First-principles data

According to r2SCAN meta-GGA, cubic tricesium antimonide (-2% strain applied along the [110] axis) has a total energy per atom referenced to zero strain of 0.701 meV/atom and a uniaxial tensile stress (negative in compression) of -0.210 GPa.

At the r2SCAN+rVV10 level, ZrSiTe (zirconium silicon telluride) (space group #129) ((100)-plane biaxial strain: -0.5%) shows a total energy per atom referenced to zero strain of 0.511 meV/atom and a mean biaxial stress (tension positive) of -0.674 GPa.